crystal & space group & system & functional & result \\
\hline
PdZn7 & Fm-3m & - & LDA & electronic DOS in a window of about ±0.2 eV centered on the Fermi energy 0.248 states/eV per atom \\
C2Si3 & Imma & - & AM05 & electronic DOS in a window of about ±0.2 eV centered on the Fermi energy 0.173 states/eV per atom \\
Ir2AgZn5 & I4/mmm & -0.5% uniaxial strain parallel to [100] & LDA & electronic DOS in a window of about ±0.2 eV centered on the Fermi energy 0.381 states/eV per atom \\
CoNiAl3 & Imm2 & biaxially strained by +1% in the (100) plane & r2SCAN & electronic DOS in a window of about ±0.2 eV centered on the Fermi energy 0.593 states/eV per atom; E_strained − E_unstrained 2.174 meV atom⁻¹; ⟨σ∥⟩ (tension positive) 2.807 GPa \\
CaAgCl6 & R-3m & - & r2SCAN & electronic DOS in a window of about ±0.2 eV centered on the Fermi energy 0.259 states/eV per atom \\
Li3PrBi2 & P-3m1 & - & PBEsol+SOC & electronic DOS in a window of about ±0.2 eV centered on the Fermi energy 1.400 states/eV per atom; maximum local spin moment 2.012 Bohr magnetons; largest single-atom μ_orb (magnitude) 1.835 Bohr magnetons \\
Cr2Os & Fd-3m & - & LAK & electronic DOS in a window of about ±0.2 eV centered on the Fermi energy 0.722 states/eV per atom \\
Au2Ag3 & Immm & applied [010]–[100] shear of +5.4% & r2SCAN & electronic DOS in a window of about ±0.2 eV centered on the Fermi energy 0.237 states/eV per atom; E_strained − E_unstrained 6.515 meV atom⁻¹; shearing stress 2.178 GPa \\
AgPtCu2 & P2/c & +1% biaxial strain in the (001) plane & r2SCAN & electronic DOS in a window of about ±0.2 eV centered on the Fermi energy 0.357 states/eV per atom; E_strained − E_unstrained 2.252 meV atom⁻¹; ⟨σ∥⟩ (tension positive) 2.565 GPa \\
CoPdGeSi3 & R3m & - & r2SCAN-L & electronic DOS in a window of about ±0.2 eV centered on the Fermi energy 0.262 states/eV per atom \\
PdAl & Cmcm & lattice fixed to that of AuAl & SG4 & electronic DOS in a window of about ±0.2 eV centered on the Fermi energy 0.424 states/eV per atom; average vF 7.814 10⁵ m/s \\
Ti2Ag & I4/mmm & -2.25% uniaxial strain parallel to [001] & PBEsol & electronic DOS in a window of about ±0.2 eV centered on the Fermi energy 0.610 states/eV per atom; average vF 3.542 10⁵ m/s \\
Hf3Pd2Pb3 & P-62m & - & r2SCAN+SOC & electronic DOS in a window of about ±0.2 eV centered on the Fermi energy 0.589 states/eV per atom \\
IrAgCu2Al4 & P3m1 & - & HSEsol & electronic DOS in a window of about ±0.2 eV centered on the Fermi energy 0.182 states/eV per atom \\
LaAl2Si2 & P-3m1 & - & BEEF-vdW & electronic DOS in a window of about ±0.2 eV centered on the Fermi energy 0.406 states/eV per atom \\
InGaAsSb & P4/mmm & at 1 GPa & LDA & electronic DOS in a window of about ±0.2 eV centered on the Fermi energy 0.520 states/eV per atom; average vF 8.648 10⁵ m/s \\